Computed values

DFT-HSE06 predicts that Mn_Mo with adjacent adsorbed H in monolayer 2H-MoTe2 without substrate (remark: the same atoms are lower as another defect; a hybrid suits the metal reservoir poorly; not checked against measurements) has a formation energy when neutral (from α-Mn, H2 gas and bcc Mo) of 1.72 eV.
DFT-HSE06 gives the In_Hf–Ti_Hf complex in monoclinic HfO2 (most favourable atomic arrangement for each defect charge) (remark: the pair may not be bound; not checked against measurements) a relaxation volume at charge -2, Fermi level at the top of the valence band of 2.7 Å3 and an Ω_rel for q = -2 with EF at the conduction-band minimum of 2.6 Å3.
DFT-r2SCAN gives ZrAl3 (I4/mmm) (D0₂₃ type, tensile loading in the [001] direction under uniaxial stress) (remark: past the first instability in r2SCAN) a smallest aluminum–aluminum separation at maximum stress between atoms that were neighbours at zero strain of 2.77 angstrom, a largest separation of initially neighboring aluminum atoms at the highest stress reached of 3.35 angstrom, a d_min(Zr–Al) at peak stress (neighbor pairs of the unstrained lattice) of 2.78 angstrom and a max. Zr-Al interatomic distance at max. stress (zero-strain neighbor list) of 3.22 angstrom.
PBEsol on HSE06 geometries gives F on O's site next to F on O's site in alpha-quartz GeO2 (P3121) (charge -1, spin 1/2, about C1 symmetry, nucleus: Ge with 2 O at 1.82 Å, 1 F at 1.83 Å and 1 Ge at 2.67 Å, with the most spin) (remark: this charge is never the stable one) a ⁷³Ge NQCC (eQV_zz/h) of 48.0 MHz and an integrated spin magnetization in the atom's Voronoi volume of 0.258 electrons.